Computed values

* amorphous SiO2 (densified), reaction Si-O + NH3 → Si-NH2 + H-O of one molecule with one Si-O bond, local geometry of one site selected for a low transition state: Si–O 1.65 Å, Si–O–Si 123°, 4 O nearest neighbours at the attacked Si, 2 Si at the leaving O: PBE0-D3(BJ) on r2SCAN+rVV10 geometries (remark: barely checked against measurements; the glass is a bond-switching model; probably about 0.2 eV too low, to judge by coupled cluster on molecules) transition state energy ETS (referenced to the free gas and pristine glass) 0.21 eV, ΔE‡ relative to the molecule's lowest minimum beside the bond 0.87 eV